Simulation summary

Formula	Case	Theory	Remark	Result
Sc(cyclo[CCHCHCHCH]) adsorbed on Al/Sc-terminated Al3Sc(111) precovered with 10.3 N per nm²	slab cell with a surface area of 1.16 nm²	rev-vdW-DF2	the surface itself rearranges; the layer rearranges into a higher form than its reference, and a lower one may exist; may include a further rebuilding of the surface	work function change upon adsorption, ΔΦ -0.88 eV; top harmonic vibrational frequency of the adsorbed species 3123 cm⁻¹
tetrakis(dimethylamido)hafnium adsorbed on bare Ti(0001)	undissociated, 0.84 molecules/nm²	r²SCAN+rVV10	may include a change of the slab's magnetic state; the slab's magnetism is unchecked; the slab's magnetism is probably much exaggerated; at best metastable, as a reacted form is lower in r2SCAN+rVV10	adsorption-induced work function change -1.10 eV; adsorbate magnetic moment, Hirshfeld spin analysis, magnitude 0.70 Bohr magnetons
Ti(N(CH3)2) surface species on Ti5Si3(0001) whose outermost layer consists of Si and Ti atoms	-	rev-vdW-DF2	the program warned about an electronic state	work-function difference between the surface with and without the adsorbate, one adsorbate per 1.44 nm² -0.71 eV; top harmonic vibrational frequency of the adsorbed species 2991 cm⁻¹
Si2H6 adsorbed on TiN(111), with a full layer of NH in the places of the next N	coverage 1.08 per nm², intact	r²SCAN+rVV10	an idealized termination	adsorption-induced work function change 0.09 eV
Al(NMe2)3 adsorbed on bare Mo(110)	undissociated, 0.89 molecules/nm²	r²SCAN+rVV10	-	adsorption-induced work function change -1.58 eV
Ti(CH3CH(CH3)O)4 adsorbed on Al-terminated Al3Ti(110) precovered with 5.9 CH3 per nm²	slab cell with a surface area of 1.87 nm²	rev-vdW-DF2	an adsorbed state may be short-lived	work function change upon adsorption, ΔΦ -0.17 eV; top harmonic vibrational frequency of the adsorbed species 3027 cm⁻¹
MoO2Cl2(ads) on clean Al(111)	undissociated, 0.91 molecules/nm²	r²SCAN+rVV10	partly dissociated, with a bond stretched by over 18%; at best metastable, as a reacted form is lower in r2SCAN+rVV10	adsorption-induced work function change 0.61 eV
aluminum adatom on AlF-precovered rhodium (111) (11.9 × 10¹⁴ AlF per cm²)	slab cell with a surface area of 1.01 nm²	rev-vdW-DF2	the layer rearranges into a higher form than its reference, and a lower one may exist; the search may have missed a lower arrangement of the layer	work function change upon adsorption, ΔΦ 0.14 eV; top harmonic vibrational frequency of the adsorbed species 386 cm⁻¹
C2H2(ads) on clean Ir(111)	undissociated, 0.98 molecules/nm²	r²SCAN+rVV10	-	adsorption-induced work function change -0.48 eV
Cu(hfac)2 adsorbed on Al-terminated θ-CuAl2(001) precovered with 15.9 Al per nm²	1.83 nm² cell, hfac: hexafluoroacetylacetonate	rev-vdW-DF2	it may split as it lands	work function change upon adsorption, ΔΦ 0.52 eV; top harmonic vibrational frequency of the adsorbed species 3131 cm⁻¹
Si2H6(ads) on clean W(110)	undissociated, 0.88 molecules/nm²	r²SCAN+rVV10	partly dissociated, with a bond stretched by over 18%; at best metastable, as a reacted form is lower in r2SCAN+rVV10	adsorption-induced work function change -0.40 eV
CH3CC on the Al-precovered (12.8 atoms nm⁻²), Al/Ni-terminated NiAl(110) surface	slab cell with a surface area of 0.94 nm²	rev-vdW-DF2	-	work function change upon adsorption, ΔΦ -0.32 eV; top harmonic vibrational frequency of the adsorbed species 2992 cm⁻¹
AlEt3 adsorbed on bare Co(0001)	undissociated, 1.19 molecules/nm²	r²SCAN+rVV10	partly dissociated, with a bond stretched by over 18%; at best metastable, as a reacted form is lower in r2SCAN+rVV10	adsorption-induced work function change -0.94 eV; adsorbate magnetic moment, Hirshfeld spin analysis, magnitude 0.13 Bohr magnetons